| Compound | Space group | System | Functional | Result |
|---|---|---|---|---|
| Mg<sub>2</sub>LaAg | F-43m | - | r2SCAN-L | electronic DOS in a window of about ±0.4 eV centered on the Fermi energy 0.617 states/eV per atom |
| SiAs2 | - | sheet | r²SCAN | IP 5.59 eV |
| CdSn<sub>7</sub>O<sub>8</sub> | Amm2 | - | rVV10 | formation energy from the elements -1.37 eV per atom |
| ScRu<sub>4</sub>Sn<sub>6</sub> | I-42m | (001) slab, d<sub>slab</sub> = 4.9 Å | HSE | computed electronic band gap 0.00 eV |